{"compound": "TiVNb₂O₈", "space_group": "Immm, orthorhombic", "method": "SevenNet-0 (machine-learned potential)", "elastic-constant Debye temperature TD [K]": 504.7}
{"compound": "Cs₂Mg₂CuAgSe₄", "space_group": "C2/m, monoclinic", "method": "PET-OMat-S (machine-learned potential)", "elastic-constant Debye temperature TD [K]": 144.9}